Computed values

Compound, Case, Method, Remark, Result
zinc blende Al0.67Sc0.33N with Ca on 8.33% of the cation sites and Ti on 8.33% of the cation sites, "stress-free, one quasi-random Al24Sc16Ti4Ca4N48 cell", r2SCAN+rVV10, -, effective coordination number of Ti 3.9; average bond length of Ti 1.927 Å; effective coordination number of N 3.6; average bond length of N 1.970 Å
Pca2₁ ZrO2 with 12.5% Ti on the cation sites, "in-plane lattice fixed to the polar phase's (111) plane at 0% biaxial strain, most stable orientation of this phase, one Zr28Ti4O64 special quasirandom structure", r2SCAN+rVV10, -, effective coordination number of Ti 5.8; average bond length of Ti 2.003 Å; effective coordination number of Zr 6.7; average bond length of Zr 2.139 Å; effective coordination number of O 3.3; average bond length of O 2.117 Å
Ruddlesden-Popper phase Ba4Ti3O10, "stress-free, space group Fmm2", r2SCAN+rVV10, not checked against measurements, effective coordination number of Ti 5.5; maximum deviation of titanium from its ideal crystallographic position 0.15 Å; maximum deviation of oxygen from its ideal crystallographic position 0.11 Å